WTe3O12 (Pmm2, No. 25) by DFT-r2SCAN (remark: doubtful: it includes the strain energy of another functional's geometry) -> E_form -0.9 eV per atom
potassium gold antimonide K5AuSb2 (R-3m, No. 166) by DFT-r2SCAN (remark: doubtful: it includes the strain energy of another functional's geometry) -> E_form -0.6 eV per atom
thallium cadmium triiodide (Cmcm, No. 63) by WC -> E_form -0.8 eV per atom
Zn2SbBr (P3m1) by PET-OMat-S (machine-learned potential) -> E_form -0.3 eV per atom
GeC3O8 (C2, No. 5) by DFT-r2SCAN -> E_form -1.1 eV per atom
Cd2AsI (P-6m2, No. 187) by DFT-r2SCAN -> E_form -0.3 eV per atom
Cs2ZrBr3I3 (R3m, No. 160) by MACE-MPA-0 (machine-learned potential) -> E_form -1.6 eV per atom
ZnGeO3 (Cm) by DFT-PBE -> E_form -1.4 eV per atom
V2SSe3 (P3m1, No. 156) by DFT (LDA) (remark: doubtful: it includes the strain energy of another functional's geometry) -> E_form -0.8 eV per atom
lead mercury selenide Pb2HgSe3 (P-3m1, No. 164) by DFT (LDA) -> E_form -0.4 eV per atom
BiSbSeTe2 (P21/m) by r²SCAN+D4 (remark: doubtful: it includes the strain energy of another functional's geometry) -> E_form -0.2 eV per atom
GeBi2Se2Te2 (I-4m2) by WC -> E_form -0.1 eV per atom